DFT results

At the r2SCAN meta-GGA level, Ni substituting for V in Ti2VCN2 in I4/mmm (1 in 5) shows a substitutional energy of 3.3 eV.

At the DFT (PBEsol) level, Ni substituting for Cu in CoCuAl in F-43m (1 in 16) (remark: doubtful: the cells may be in different spin or electronic states, so their differences needn't come from the stated change) shows a substitutional energy of -0.5 eV.

At the DFT (PBEsol) level, a substitutional lithium impurity at the zinc site (site 1 of 3) in Zn3Cd3S5Se in P1 (1-in-6 replacement) shows a substitutional energy of 0.0 eV.

According to optB88-vdW, a substitutional iodine impurity at the bromine site (site 2 of 2) in TaCs2SBr5 in I4mm (1-in-20 replacement) (remark: doubtful: it includes the strain energy of another functional's geometry) has a substitutional energy of 0.6 eV.

According to PET-OMAD-S (machine-learned potential), a substitutional sodium impurity at the molybdenum site in alpha-MoB2 (1-in-18 replacement) has a substitutional energy of 0.6 eV.

According to r2SCAN+rVV10, Ni substituting for C in Ag2CO3 in P21/m (1 in 6) (remark: doubtful: it includes the strain energy of another functional's geometry) has a substitutional energy of 3.9 eV.

At the r2SCAN meta-GGA level, a substitutional titanium impurity at the zirconium site in Zr-Pd-Al compound Zr2PdAl3 in R-3m (1-in-8 replacement) shows a substitutional energy of 0.5 eV.

According to mBEEF, a substitutional tungsten impurity at the tantalum site in MAX-phase GaTa2C (1-in-16 replacement) (remark: doubtful: it includes the strain energy of another functional's geometry) has a substitutional energy of 1.2 eV.

At the r2SCAN meta-GGA level, a substitutional gold impurity at the mercury site in Cu2HgSnS4 (copper mercury tin sulfide) in I-42m (1-in-4 replacement) shows a substitutional energy of 0.6 eV.

According to HSE06 hybrid DFT, a substitutional lead impurity at the calcium site in CaYSe2 (calcium yttrium selenide) in P4/mmm (1-in-8 replacement) has a substitutional energy of 3.8 eV.

According to SevenNet-0 (machine-learned potential), a substitutional lutetium impurity at the yttrium site in Y-Zn-Ga compound YZnGa2 in P4/mmm (1-in-8 replacement) has a substitutional energy of 0.1 eV.

At the PET-OMAD-S (machine-learned potential) level, Pt substituting for Pd (site 2 of 5) in HfPd12In3 in P4/mmm (1 in 24) shows a substitutional energy of 0.1 eV.

According to HSE06 hybrid DFT, a substitutional niobium impurity at the hafnium site (site 1 of 3) in HfTaC2 (hafnium tantalum carbide) in P3m1 (1-in-9 replacement) (remark: doubtful: it includes the strain energy of another functional's geometry) has a substitutional energy of 0.9 eV.

According to DFT (PBEsol), a substitutional rhenium impurity at the germanium site (site 2 of 2) in alpha-Ge3N4 (1-in-12 replacement) (remark: doubtful: two programs disagree under PBEsol) has a substitutional energy of 3.2 eV.

According to DFT-LDA, a substitutional iridium impurity at the tin site in pyrite-type SnO2 in Pa-3 (1-in-8 replacement) (remark: doubtful: it includes the strain energy of another functional's geometry) has a substitutional energy of 3.4 eV.

According to rVV10, Ge substituting for N (site 1 of 2) in AgC4N3 in Ima2 (1 in 12) has a substitutional energy of 2.8 eV.

According to PET-MAD-S 1.6 (machine-learned potential), Y substituting for Ca in Sr2CaCu2 in P4/mbm (1 in 6) has a substitutional energy of 0.3 eV.

At the r2SCAN meta-GGA level, a substitutional carbon impurity at the nitrogen site (next to 4 Hf and 2 Zr) in Hf2Zr2NbN5 (hafnium zirconium niobium nitride) in I4mm (1-in-25 replacement) (remark: doubtful: two programs disagree under PBEsol) shows a substitutional energy of 1.3 eV.

According to r2SCAN+rVV10, Mg substituting for Fe in Fr2NaFeCl6 in Fm-3m (1 in 4) (remark: doubtful: it includes the strain energy of another functional's geometry) has a substitutional energy of -1.3 eV.

At the r2SCAN meta-GGA level, a substitutional germanium impurity at the gallium site (6-fold site) in Y-Cu-Ga compound Y3Cu2Ga9 in C2/m (1-in-18 replacement) shows a substitutional energy of 0.4 eV.

At the DFT (PBEsol) level, a substitutional zirconium impurity at the platinum site (next to 3 Pt and 3 Te) in mitrofanovite Pt3Te4 in R-3m (1-in-12 replacement) shows a substitutional energy of -0.8 eV.

At the r2SCAN+SOC level, a substitutional germanium impurity at the gallium site (10-fold site) in Sc-Cu-Ga compound Sc3Cu2Ga3 in Cmcm (1-in-18 replacement) (remark: doubtful: it includes the strain energy of another functional's geometry) shows a substitutional energy of -0.3 eV.

At the r2SCAN meta-GGA level, a substitutional arsenic impurity at the silicon site (site 5 of 8) in GeSi4C2 in Cm (1-in-24 replacement) shows a substitutional energy of 0.1 eV.

At the r2SCAN meta-GGA level, a substitutional tin impurity at the antimony site (next to 1 Al and 3 Ga) in Al3Ga5As6Sb2 in Pm (1-in-4 replacement) (remark: doubtful) shows a substitutional energy of 1.0 eV.